Simulation summary

compound & symmetry & system & method & remark & result \\
\hline
amorphous In-Ga-Zn oxide (In:Ga:Zn = 1:1:4) & - & O atom (bonded to 2 In and 1 Zn at 1.95 to 2.10 Å), defect-free, quenched sample 2 & LAK on r2SCAN geometries & such values missed their lab check; a learned potential made the glass & ¹⁷O C_Q 3.64 MHz \\
amorphous HfO2 with 6.7 OH per nm² & - & tricarbonyl(trimethylenemethane)ruthenium adsorbed on a full inhibitor layer of 3-hexyne (bound by hexyne + H* → C6H11*; 2.5 per nm²), less one molecule per cell,, 1.19 nm² cell & transition-state theory on r2SCAN+rVV10 & not checked against measurements; one patch of a glass that a learned potential made; with estimated vibrations & Arrhenius desorption activation energy of the intact molecule at 250 °C 0.67 eV; lg(A/s⁻¹) for desorption of the undissociated molecule, T = 250 °C 17.6; log10 k_des (k_des in s⁻¹) for desorption of the intact molecule at 150 °C 9.5; log10 k_des (k_des in s⁻¹) for desorption of the intact molecule at 250 °C 11.1; log10 k_des (k_des in s⁻¹) for desorption of the intact molecule at 350 °C 12.1 \\
reaction Rh(acac)(CO)2* + H* → Rh(CO)2* + Hacac* on Al/Rh-terminated RhAl(110) & - & Hacac: acetylacetone (enol), acac: acetylacetonate & r2SCAN+rVV10//rev-vdW-DF2 & the same calculation in rev-vdW-DF2 missed its lab check; the saddle is only one stage's, and another may be higher; DFT didn't follow the whole path & barrier height from the separately adsorbed reactants 1.58 eV \\
gas-phase protolysis Ni(CH2CHCH2)Cp + CH3OH → Ni(CH3O)Cp + CH3CHCH2 & - & - & ωB97X-D3(BJ) & spin-contaminated & entropy of activation at 298 K and 1 bar (singlet pathway, from separated reactants) -157.9 J/(mol K); ZPE correction to the singlet barrier height measured from the isolated reactants -9.9 kJ/mol \\
zircon-type HfSiO4 & - & bismuth-for-hafnium substitution, in its lowest form at each charge & DD-r2SCAN & not checked against measurements & acceptor ionization energy (0/−) 2.86 eV; pressure coefficient of ε(0/-1) − EV 43 meV/GPa; d(EC − ET)/dp, 0/-1 level -19 meV/GPa \\
Pt2Al3 & P-3m1 & random vacancies on the Pt sublattice, 6.0 per 100 lattice sites, or 15% of the Pt sites & PBEsol & - & calculated density 8.82 g/cm3; volumetric strain with respect to the ideal crystal with an equal number of sites (error bar of at least 0.5 percentage points) -2.1 % \\
gaseous Ir(Me-amd)⁻ & - & rearranged, anion of: (N,N'-dimethylacetamidinato)iridium & ωB97M-V//ωB97X-D3(BJ) & - & multiplicity of the electronic ground state 2 \\
gas-phase reaction Nb(CH3O)5 → Nb(CH3O)3(HCHO) + CH3OH & - & - & CCSD(T)//PBE0-D3(BJ) & not checked against measurements & ΔHr(T = 298 K) 153.3 kJ/mol \\
substitutional Ge at a lattice site 2.3 Å below the stepped Mo(321) surface & - & - & rev-vdW-DF2 & this method missed its lab check on pure metals & E_sub (Ge replacing Mo, solid Ge and Mo as references) 0.23 eV; segregation energy relative to the equivalent site 4.0 Å below the surface (negative if this site is favored) 0.10 eV \\
interstitial H in amorphous In-Ga-Zn oxide (In:Ga:Zn = 3:2:1) & - & - & r2SCAN & a learned potential made the glass; not checked against measurements; the RPA puts such levels lower in energy & intersite standard deviation of the (+1/-1) level position (hydride centres only in the -1 state) 0.16 eV \\
Si32P4O74 supercell representing PSG with Si/P = 8 & - & reaction Si-O + H2O → Si-OH + H-O of one molecule with one Si-O bond, at one 1.6 Å bond picked as typical, with the attacked Si bonded to 4 O, and the leaving O to 2 Si at an angle of 161° to the bond & r2SCAN+rVV10 & this method missed its lab check on reaction energies; the glass is a bond-switching model & ΔGr (T = 25 °C, pi = 1 bar for every gas) 1.05 eV; ΔGr (T = 400 °C, pi = 1 bar for every gas) 1.68 eV; ΔGr (T = 900 °C, pi = 1 bar for every gas) 2.47 eV \\
P segregant at the O-terminated Ir(111)/SiO2(0001) coincidence interface (SiO2 as α-quartz) & - & one solute atom per 0.83 nm², matched at 13:4 surface cells, rotated by 13.9°, SiO2 strained by -0.4% and -0.4% & PBEsol & not checked against measurements; an idealized interface, with no sites tried inside the SiO2; the partner has distorted & solute segregation energy to the lowest-energy site from a substitutional site in bulk Ir (negative if bound) -3.46 eV \\
anatase-phase TiO2 in which 4 Mg and 8 Ta replace Ti atoms in a cell of 12 formula units & - & lowest arrangement found, stress-free, space group P-1, the ideal anatase cell's axes a ≤ b & PBEsol & not checked against measurements & unit cell parameter a 3.884 angstrom; lattice parameter b 3.896 angstrom; lattice constant c 10.041 angstrom; cell volume divided by the number of formula units 37.99 Å3; largest absolute difference between a cell angle and 90° 0.4 ° \\
Σ11 CSL symmetric tilt boundary in fcc Rh (GB plane (332), rotation axis [1-10]) & - & - & r2SCAN & - & shortest Rh-Rh contact 2.46 angstrom \\
N dopant at the O site of amorphous In-Ga-O with cation ratio In:Ga = 1:1 & - & at an O site originally bonded to Ga at 1.84 Å, Ga at 1.85 Å, In at 2.18 Å, Fermi level at the conduction band minimum, against ½N2 and ½O2 & r2SCAN & a learned potential made the glass; not checked against measurements, and a related check on crystals missed; one site in one model & energy required to form the defect in charge state +1 6.11 eV; energy required to form the defect in charge state -1 3.86 eV \\
Cu(111) under 1.5% of biaxial compression & - & - & r2SCAN+rVV10 & - & εd (surface-layer Cu, EF = 0) -2.69 eV \\
amorphous W2N with one W atom replaced by V & - & mean over sites & RPBE on r2SCAN geometries & not checked against measurements; a learned potential made the glass; sites were chosen for an easy hop of the host's atom & attractive interaction energy with a neighbouring W vacancy (negative if repulsive) -0.11 eV; energy barrier for hopping into an adjacent W vacancy 1.07 eV; Ea(vacancy hop) − Ea(W self-hop), from barrier difference minus vacancy binding -0.42 eV \\
gaseous RhCp(CNMe)⁺ & - & doublet, cation of: (cyclopentadienyl)(methyl isocyanide)rhodium & ωB97X-D3(BJ) & - & length of the shortest bond between central Rh and ligand C 2.003 angstrom; longest Rh–C distance from the central atom to a ligand 2.243 angstrom; C–Rh–Cp bond angle 132 ° \\
gas-phase abstraction pathway from IrF6 + CH3 to IrF5 + CH3F & - & - & PW6B95-D3(BJ)//ωB97X-D3(BJ) & the same calculation in ωB97M-V missed its lab check on transition metals' reaction enthalpies; a ground state's spin is unsure; strong spin-orbit coupling is left out & ΔHr(T = 298 K) -147.5 kJ/mol \\
amorphous SiO2 with a surface OH density of 4.1 nm⁻² & - & C atom (in C6H6N; bonded to 2 C and N) of the adsorbed product of the step OH* + aniline → NHPh* + H2O, coverage 0.69 per nm² & HSE06 ΔSCF on r2SCAN+rVV10 geometries & its lab check passed, but had no case like this; one small patch, and a learned potential made the glass; the surface is metastable, as it has a lower form; the product may have lower forms & binding energy Eb of the carbon 1s level with respect to the vacuum level of the surface without adsorbates (calibrated to one measured line) 291.42 eV \\
Pt(111) (clean surface) & - & reaction [C2H3O2]* + MoCl5 → Cl* + [C2H3O2]MoCl4* at a full inhibitor layer of acetic acid (bound by AcOH → C2H3O2* + ½ H2; 7.2 per nm²), 1.67 nm² cell, gas at 10 Pa & transition-state theory on rev-vdW-DF2//r2SCAN+rVV10 & not checked against measurements; an unconfirmed saddle; each molecule is taken to wait as the bound ion; with estimated vibrations & log10 of the reactive uptake coefficient at 400 °C -18.1 \\
Co_6/MgO(100) (clean surface) & - & unreacted with the surface & HSE06+D3(BJ)//r2SCAN+rVV10 & the same calculation in r2SCAN+rVV10 missed its lab check; the flat form isn't level & energy of the heaped or upright form less the flat-lying form -1.04 eV \\
TiP-type HfP & P63/mmc & - & r2SCAN + Boltzmann transport with electron-phonon scattering & this method missed its lab check & a-axis phonon-limited resistivity at 295 K 23.6 μΩ cm; phonon-limited electrical resistivity along c at 295 K 41.3 μΩ cm; phonon-limited electrical resistivity at 295 K from the direction-averaged conductivity 27.5 μΩ cm; λ_mfp at 295 K, from ρλ/ρe-ph 9.17 nm \\
bare a-InGaZnO4 surface & - & C atom (bonded to 2 H and C, and to Ga of the surface) of intact adsorbed (3-dimethylaminopropyl)dimethylindium, coverage 0.86 per nm² & r2SCAN ΔSCF on r2SCAN+rVV10 geometries & its lab check passed, but had no case like this; one small patch, and a learned potential made the glass; partly dissociated, with a bond stretched by over 18%; at best metastable, as a reacted form is lower & binding energy Eb of the carbon 1s level with respect to the vacuum level of the surface without adsorbates (calibrated to one measured line) 289.28 eV \\